DFT results

At the optB88-vdW//rev-vdW-DF2 level, the step in which adsorbed MoCl5 and adsorbed B react to give adsorbed MoCl4 and adsorbed BCl on Mo(321) (remark: this method puts whole depositions too far uphill) shows an energy of reaction with all species adsorbed separately of -0.44 eV.